* calcite-type cadmium carbonate: GW (G0W0@PBE) theoretical minimum direct band gap 5.524 eV
* ZrSi₅N₈ in No. 82: PBE0@PBE theoretical minimum direct band gap 5.344 eV